Computed values

crystal; space group; case; method; remark; electron effective mass [m0]; experiment
C6H4Br2S; P21/c; at 1 GPa; HSE06+D3; doubtful; 3.22; -
tetragonal RbMgAs; P4/nmm, No. 129; -; TASK; -; 0.34; -
KH3NBr; P21; -; GGA-PBEsol; -; 0.47; -
3R-MoS2; R3m; +2.25% shear strain between [11-20] and [0001]; r2SCAN+D3(BJ); doubtful; 0.67; MoS2 (P63/mmc): electron mass = 0.85 m_e (approximate, electron-doped surface layer, density of order 1e13 cm-2, ARPES)
Ca2BiNbO6; C2/m; -; SCAN; -; 0.46; -
tetragonal AgAlTiSe4; I-4, No. 82; -; SCAN; -; 1.01; -
Rb2MgCaF6; Fm-3m; -; r²SCAN; -; 0.48; -
monoclinic C5FeSe5; C2/c, No. 15; -; rVV10; -; 2.81; -
gamma-N; -; -; vdW-DF3-opt1; -; 1.24; -
monoclinic BaSeP2O8; C2/m, No. 12; -; r²SCAN; doubtful; 1.03; -
PbHg3S2Se2; Fmm2; -; HLE16; -; 0.64; -
hexagonal W2MoSe6; P-6m2, No. 187; under 0.5 GPa pressure; rev-vdW-DF2; -; 0.55; -
monoclinic BeZnHg4S2Se4; Cm, No. 8; -; r²SCAN; -; 0.07; -
triclinic C4H4N2O3; P-1, No. 2; under 3 GPa pressure; rVV10; -; 1.92; -
cubic Kr; Fm-3m, No. 225; -; LDA+SOC; doubtful: the result may owe much to the strain of another method's geometry; 0.52; Kr (solid, Fm-3m): electron mass = 0.5 m_e (from Wannier series of methyl iodide impurity, impurity absorption spectra)
hexagonal FeN3O3Br; P6_3mc, No. 186; under 2 GPa pressure; LDA; doubtful; 3.88; -